With HISS, we obtain for hydrogen interstitial near the heterointerface of an amorphous ZrO2 film on amorphous Al2O3 (4.2 Å into the amorphous ZrO2 from interface 2, bonded to 1 O at charge +1, bonded to 2 Zr at charge -2) (remark: one site in one model; a metastable level in HSE06; the glass itself may hold the carrier; the H stays a proton, with its electrons on the stack's own atoms; the same calculation in HSE06 missed its lab check) a transition level above valence band of amorphous ZrO2 (+1/0) of 5.26 eV. Calculations on oxygen-vacancy–hydrogen complex near the interface of an amorphous ZrO2 film on amorphous SiO2 (0.3 Å into the amorphous ZrO2 from interface 1) with HISS (remark: one site in one model; includes a wider rearrangement of the stack; its depth differs with its charge; the same calculation in HSE06 missed its lab check) yield a transition level above valence band of amorphous ZrO2 (+1/-1) of 4.63 eV.